DFT results

With r2SCAN+rVV10//rev-vdW-DF2, we obtain for the reaction Ti(CH3)2Cp2* → Ti(CH2)(CH3)Cp2* + H* on Si-terminated TiSi(210) (axes b < c < a) (remark: this method puts whole depositions too far uphill) a reaction energy with each species adsorbed separately of -0.41 eV.
With r2SCAN+rVV10, we obtain for a free-standing ZrO2 slab (parent phase: monoclinic P21/c, orientation: (010), cation layers: 6) (uncovered surfaces) (remark: not checked against measurements) a ⟨d_bond⟩ in cation layer 1 from the surface (both faces averaged) of 2.092 Å, a ⟨d_bond⟩ in cation layer 2 from the surface (both faces averaged) of 2.145 Å and a ⟨d_bond⟩ in cation layer 3 from the surface (both faces averaged) of 2.136 Å.
Calculations on a single Ag atom adsorbed on clean orthorhombic NiSi(010) (Pnma axes, b shortest) with r2SCAN+rVV10 (remark: the thin slab distorts; the surface is metastable, as it has a lower form) yield a nearest Si neighbor distance at the minimum-energy binding site of 2.46 Å, an elevation above the unadsorbed surface's outermost atom at the energetically lowest site of 1.16 Å, a Bader charge q in the most favorable site of -0.06 e and an abs(m_s) of the adatom from Hirshfeld partitioning, lowest-energy adsorption site of 0.00 μ_B.
Calculations on Ag on Zn's site next to a vacancy of O in wurtzite ZnO in P63mc (charge +1, atom: Zn with 3 O at 1.89 to 1.91 Å, 2.3 Å from the defect) with DFT-r2SCAN yield a ground-state partial charge on zinc from Bader analysis of 1.18 e and a Bader charge difference Δq of Zn (defective minus pristine crystal) of -0.09 e.
With r2SCAN molecular dynamics, we obtain for one impact of a neutral 50 eV Ar atom on Si(100)-(2×1) with Cl-saturated dimers (1 Cl on each dimer Si) (incident along the normal, aimed at a point 0.1 Å from the highest atom, which is Cl, on a line that passes 0.10 Å from Cl 1.9 Å above the top and 0.67 Å from Si at the top, slab at 0 K, depths below the host's highest atom, negative above it) (remark: one trajectory, not a mean) a potential energy change ΔV at 508.8 fs along the trajectory of 18.81 eV.
Calculations on an N atom (in a molecule with no bond to the surface; bonded to 2 C; accepting an H bond from O) of intact adsorbed pyridine on trimethylsilylated α-cristobalite SiO2(101) (2.4 OSiMe3/nm², 2.4 OH/nm²) (θ = 0.61 nm⁻²) with PBEsol ΔSCF on r2SCAN+rVV10 geometries (remark: its lab check passed, but had no case like this; one of several forms of this termination) yield an E_B(N 1s) (adsorbate-free surface E_vac = 0, calibrated to one experimental line) of 404.55 eV.
With r2SCAN+rVV10, we obtain for tetrakis(dimethylamido)hafnium adsorbed on a full inhibitor layer of aniline (bound by aniline + OH* → C6H6N* + H2O; 4.3 per nm²) on non-crystalline InGaZnO4 with 6.9 surface OH groups per square nanometer (1.16 nm² of surface per supercell) (remark: one patch of a glass that a learned potential made; the slab has a lower form) a nearest-neighbor distance from the molecule's N to inhibitor H of 2.48 Å, a height of the precursor Hf atom above the topmost heavy atom of the undisturbed layer of 2.1 Å and a sum of the Bader net atomic charges over the adsorbed molecule of 0.00 e.
Calculations on CrB-type ScSi in Cmcm with DFT-HSE06 (remark: not checked against measurements) yield a ballistic conductance per unit area across the (001) plane of 0.822 ×10¹⁵ S/m², a ballistic conductance per unit area across the (100) plane of 0.262 ×10¹⁵ S/m², a ballistic conductance per unit area across the (010) plane of 0.326 ×10¹⁵ S/m², a ballistic conductance per unit area across the (110) plane of 0.279 ×10¹⁵ S/m², a ballistic conductance per unit area across the (101) plane of 0.632 ×10¹⁵ S/m² and a ballistic conductance per unit area across the (011) plane of 0.775 ×10¹⁵ S/m².
With HISS, we obtain for N on O's site in amorphous In-Ga-Zn oxide (In:Ga:Zn = 3:2:1) (at an O site originally bonded to Ga at 1.91 Å, In at 2.17 Å, In at 2.21 Å, Zn at 2.24 Å) (remark: a learned potential made the glass; not checked against measurements, and a related check on crystals missed; one site in one model) a transition level ε(+/-) measured down from the CBM of 1.50 eV and a transition level ε(+/-) measured from the VBM of 1.86 eV.
With optB88-vdW//rev-vdW-DF2, we obtain for SiH3Cl* → SiH3* + Cl* on O-precovered, Si-terminated tetragonal MoSi2(112) (12.1 O/nm²) (slab area 1.24 × 10⁻¹⁴ cm² per cell) (remark: the same calculation in rev-vdW-DF2 missed its lab check on clean surfaces' barriers; the surface itself rearranges; the layer has a lower arrangement that the search missed; may include a further rebuilding of the surface) a transition-state energy relative to the adsorbed reactant of 1.25 eV and a reverse barrier referenced to the products adsorbed separately of 1.11 eV.
Calculations on Mg on Si's site in β-Si3N4 in P63/m (charge -1, spin 1/2, about Cs symmetry, nucleus: Si with 4 N at 1.72 to 1.74 Å, 1.74 Å from the atom with the most spin, mean of 2 alike) with r2SCAN on HSE06 geometries (remark: the isotropic part lacks core polarization) yield a Si-29 contact hyperfine constant of 27.6 MHz and an axial component b of the ²⁹Si hyperfine tensor (A∥ = a + 2b) of 0.32 MHz.
Calculations on an inhibitor layer of butylphosphonic acid (bound by BuPO3H2 → PC4H10O3* + ½ H2) on bare Pt(111) (1.67 nm² cell) with rev-vdW-DF2//r2SCAN+rVV10 (remark: r2SCAN+rVV10 missed its lab check on layers' densities and losses) yield a mean reaction energy of the molecules added between 0 and 0.6 per nm² of -0.79 eV, a mean reaction energy of the molecules added between 0.6 and 1.2 per nm² of -1.18 eV, a mean reaction energy of the molecules added between 1.2 and 1.8 per nm² of -1.20 eV, a mean reaction energy of the molecules added between 1.8 and 2.4 per nm² of -0.68 eV, a mean reaction energy of the molecules added between 2.4 and 3 per nm² of -0.84 eV and a mean reaction energy of the molecules added between 3 and 3.6 per nm² of -0.45 eV.